With r2SCAN+U, we obtain for BaSr$_{2}$FeO$_{5}$ [Immm] a volume of 14.9 Å³/atom.
Calculations on C$_{10}$H$_{16}$CdN$_{6}$NiO$_{2}$ [C2/c] with r2SCAN+rVV10 shifted to the HSE06 gap yield a refractive index at 589 nm (at 34° from a) of 1.60, a refractive index at 589 nm (along b) of 1.63 and a refractive index at 589 nm (at 15° from c) of 1.69.
With r2SCAN, we obtain for Pd12InSn3 [P4/mmm] a unscreened plasma energy of free electrons of 3.26 eV, a least unscreened plasma energy over polarisations of 2.87 eV, a plasmonic quality −ε1/ε2 at 633 nm of 0.34, a sunlight absorbed by an opaque piece of 36 %, a daylight through a 10 nm film of 16 % and a width of hyperbolic range of 0.00 eV.
With r2SCAN+rVV10, we obtain for Rb3Pa2USe6 [#12] an electrons per atom (filled shells, U 5f) of 3.0, a band centre from the Fermi level (filled shells, U 5f) of -0.91 eV, an electrons per atom (filled shells, Se 4p) of 4.6 and a band centre from the Fermi level (filled shells, Se 4p) of -3.77 eV.
Calculations on CuAgZnAl [P4mm] with r2SCAN yield a wavelength (dip in reflectance) of 660 nm and a reflectance (dip in reflectance) of 64 %.
Calculations on K$_{3}$DySc$_{2}$Te$_{6}$ [C2/m] with r2SCAN+rVV10 yield a mean electron mass of 0.65 m_e.
With r2SCAN, we obtain for Cu2MnSn [Fm-3m] a permittivity at 633 nm (ε1) of -0.70 and a permittivity at 633 nm (ε2) of 27.
Calculations on C$_{18}$H$_{24}$N$_{6}$O$_{6}$S$_{2}$ [P$\bar{1}$] with r2SCAN+rVV10 yield a mean electron mass of 12.00 m_e.